Simulation summary

| crystal | symmetry | system | theory | result |
|---|---|---|---|---|
| Ge$_{2}$Bi$_{2}$Se$_{5}$ | - | two-dimensional structure | r2SCAN meta-GGA | length of lattice vector a 4.076 angstrom; thickness excluding van der Waals radii 13.52 angstrom |
| ScHfCuGa | F$\bar{4}$3m | neutral scandium-on-copper antisite (ScCu), 32-atom cell, from the pure elements | PET-OMat-S (machine-learned potential) | E$_{f}$ 0.79 eV |
| Cd$_{2}$SnBr$_{6}$ | C2/m | neutral bromine vacancy (VBr) (next to 1 Cd and 2 Sn), 36-atom cell | revPBE0 | theoretical electronic gap between occupied and empty levels 1.640 eV; cell spin magnetic moment 1 μ_B; maximum site-projected spin moment 0.141 μ_B |
| Ir$_{2}$NiCu$_{2}$Al$_{3}$ | Cmm2 | neutral interstitial nitrogen atom ($\mathrm{N_{i}}$), 32-atom cell | BLYP | average DOS within approximately ±0.4 eV of the Fermi level 0.488 states/eV per atom |